DFT results

At the HSE level, K2GeS6O21 [P-3] shows a calculated Eg^dir of 6.30 eV and a calculated band gap with SOC of 6.22 eV. According to r²SCAN, tetragonal La5Si2Bi [I4/mcm, no. 140] has an occupation n_5d per La atom of 2.2, a normalized first moment of the occupied La 5d projected density of states about EF of -1.51 eV, an occupation n_4f per La atom of 0.1, a normalized first moment of the occupied La 4f projected density of states about EF of -1.33 eV, an occupation n_3p per Si atom of 2.8 and a normalized first moment of the occupied Si 3p projected density of states about EF of -2.02 eV. At the r²SCAN level, monoclinic intermetallic NbPd8Cu2 [C2/m, no. 12] shows a Vzz at the Nb nucleus of -0.64 ×10²¹ V/m², a η of the EFG at Nb of 0.19, an absolute value of the nuclear quadrupole coupling constant of niobium of 4.94 MHz, a highest zero-field quadrupole resonance frequency of the Nb nuclei of 0.821 MHz, a Vzz at the Cu nucleus of -0.65 ×10²¹ V/m² and a η of the EFG at Cu of 0.88. According to r2SCAN+U, trigonal FeZrSbO6 [P312, no. 149] has an absolute value of the nuclear quadrupole coupling constant of oxygen of 4.49 MHz and a highest zero-field quadrupole resonance frequency of the O nuclei of 1.20 MHz. At the r2SCAN+U level, monoclinic lithium silver copper fluoride Li3Ag3CuF8 [C2/m, no. 12] shows a net magnetic moment μ of 0.07 μB/atom. At the r²SCAN level, orthorhombic intermetallic La6PdZn5 [Cmmm, no. 65] shows a stiffness coefficient c11 of 89.7 GPa, a stiffness coefficient c12 of 28.9 GPa, a stiffness coefficient c13 of 41.1 GPa, a stiffness coefficient c22 of 90.7 GPa, a stiffness coefficient c23 of 40.3 GPa and a stiffness coefficient c33 of 77.4 GPa. At the r2SCAN+rVV10 shifted to the HSE06 gap level, orthorhombic barium zinc sulfide BaZnS2 [Pnma, no. 62] shows a photon energy hν at the 1 per micron onset of direct absorption of 3.29 eV, a calculated absorption onset relative to the band gap of 0.50 eV, a photon energy hν at the 10 per micron onset of direct absorption of 4.01 eV, a 589 nm absorption coefficient due to k-conserving transitions of 0.00 per μm and an ideal solar cell efficiency for a 0.5 μm thick absorber with direct absorption only of 2.0 %. At the r²SCAN level, monoclinic lanthanum rhodium phosphide LaRh3P2 [C2/m, no. 12] shows an occupation n_5d per La atom of 2.2, a normalized first moment of the occupied La 5d projected density of states about EF of -3.25 eV, an occupation n_4f per La atom of 0.2, a normalized first moment of the occupied La 4f projected density of states about EF of -2.23 eV, an occupation n_4d per Rh atom of 8.2 and a normalized first moment of the occupied Rh 4d projected density of states about EF of -2.98 eV. At the r2SCAN+rVV10 level, orthorhombic magnesium hafnium selenide MgHfSe3 [Cmc2_1, no. 36] shows a me* along a of 0.31 m_e, a c-axis electron effective mass of 5.0 m_e and an electron effective mass along [010] of 20 m_e. According to r²SCAN, hexagonal uranium aluminum carbide UAl3C3 [P6_3/mmc, no. 194] has a first-neighbor distance r(Al–C) of 1.96 Å and a first-neighbor distance r(U–C) of 2.59 Å. According to r2SCAN+rVV10, Au3Bi4 [C2/m] has a colour parameter L* of 92, an a* value of -1, a b* (CIELAB color) of 1 and a C* (CIELAB color) of 2. At the r²SCAN level, orthorhombic lanthanum yttrium copper germanide LaY2Cu4Ge4 [Immm, no. 71] shows an occupation n_3d per Cu atom of 9.7, a normalized first moment of the occupied Cu 3d projected density of states about EF of -3.15 eV, an occupation n_4s per Ge atom of 1.4, a normalized first moment of the occupied Ge 4s projected density of states about EF of -8.77 eV, an occupation n_4p per Ge atom of 3.3 and a normalized first moment of the occupied Ge 4p projected density of states about EF of -2.76 eV.